Q: What does HSE06@PBE give for In3GaSe3S (P3m1) (+1.6% biaxial strain in the (0001) plane)?
A: The computed smallest valence-to-conduction band gap at the same k-point is 0.690 eV.

Q: What does HSE06@PBE give for Hf2N2O (I4/mmm)?
A: The computed energy band gap is 3.12 eV.

Q: What does PBEsol give for a 2D form of ordered W0.5Mo0.5Se1.5Te0.5 (+0.75% in-plane uniaxial strain perpendicular to the shortest lattice vector) (remark: doubtful)?
A: The VBM depth below vacuum is 5.34 eV.

Q: What does PET-MAD-S 1.6 (machine-learned potential) give for AgAl (Pmmn) (-1.2% (010) biaxial strain)?
A: The frequency of the lowest Γ-point optical mode (negative values denote imaginary frequencies) is 91.38 cm⁻¹.